Simulation summary

formula & space group & system & functional & remark & net magnetic moment μ [Bohr magnetons per atom] \\
\hline
LaMnFeSi$_{2}$(100) surface & I$\bar{4}$m2, No. 119 & 7.9 Å thin film & HSE06 & - & 1.2 \\
nickel pyrovanadate & C2/c, No. 15 & - & r²SCAN+rVV10 & not the ground state & 0.4 \\
PuGe$_{3}$ & Pm$\bar{3}$m, No. 221 & - & r²SCAN & not the ground state & 1.2 \\
FePt4Ni4 & I4/mmm & - & mBEEF & - & 0.9 \\
Co$_{6}$Ni$_{3}$Cu(110) surface & Amm2, No. 38 & 7.6 Å thin film & r²SCAN & - & 1.4 \\
Ru$_{2}$Ir$_{2}$Co$_{5}$Pt & C2/m, No. 12 & - & PBEsol & - & 0.7 \\
Mo$_{3}$MnAl$_{2}$C$_{2}$(11$\bar{2}$0) surface & P3m1, No. 156 & 4.4 Å thin film & r²SCAN & - & 0.5 \\
Co$_{3}$Al$_{4}$(11$\bar{2}$0) surface & R3m, No. 160 & 6.8 Å thin film & PBEsol & - & 0.5 \\
ScCoRhSn & Pmmm, No. 47 & - & AM05 & - & 0.2 \\
Rh$_{3}$Ni$_{4}$ & - & (001)-oriented slab, slab thickness ca. 12 Å, Miller indices {100} in the underlying cubic lattice, Ir substitution at the outermost Rh positions & HSE06 & - & 1.0 \\
FePt$_{3}$Ni$_{4}$(010) surface & Immm, No. 71 & 7.5 Å thin film & HSE06 & - & 1.1 \\
Sc$_{6}$ReO$_{12}$(10$\bar{1}$1) surface & R$\bar{3}$, No. 148 & 11.7 Å thin film & PBEsol & - & 0.1 \\
Ti$_{2}$IrO$_{5}$ & C2/m, No. 12 & - & r²SCAN & - & 0.1 \\
Ba$_{2}$MnB$_{2}$O$_{6}$ & C2/m, No. 12 & - & r²SCAN+rVV10 & not the ground state & 0.5 \\
BaFeTeO$_{6}$(11$\bar{2}$0) surface & P312, No. 149 & 5.1 Å thin film & HISS & - & 0.4 \\
Fe$_{6}$PtNi$_{2}$(100) surface & C2/m, No. 12 & 10.5 Å thin film & PBEsol & - & 2.0 \\